Within r2SCAN+rVV10, an orthorhombic (Pca2_1) HfO2(001) ferroelectric capacitor with Cr(110) electrodes at zero bias (8 cation planes thick, bcc Cr strained to fit the film, abrupt single-domain model, polarization counted from cubic fluorite) (remark: this method missed its lab check; the electrode is strained by up to 5.4%; sensitive to spin; includes any change in the interface's bonding) is found to have a change in electron Schottky barrier height on polarization reversal (P away from minus toward the electrode) of -0.14 eV and an effective screening length λ of -0.011 Å.